Task: estimate the PBEsol ΔSCF on r2SCAN+rVV10 geometries result for a surface Mo atom (bonded to H and 10 Mo, and to S of the adsorbate; 0.1 Å above the adsorbate-free surface's top heavy atom) beside reacted PhSH (split into C6H5S (on Mo) and H (on Mo)) on bare Mo(110) slab (θ = 0.89 nm⁻²) (remark: its lab check passed, but had no case like this; other products may be lower).
Answer: binding energy E_b of the molybdenum 3d5/2 level with respect to the Fermi energy after calibration to one experimental line 227.81 eV and Mo 3d5/2 binding energy shift relative to the substrate peak -0.09 eV